Calculations on CrPt8 in I4/mmm with r2SCAN yield an elastic shear modulus of 73.3 GPa, a tensile modulus of 201 GPa, a Poisson's ratio of 0.37, a density of 19.8 g/cm^3, a bulk modulus B of 258 GPa and a universal anisotropy index (5G_V/GR + KV/KR − 6) of 0.17.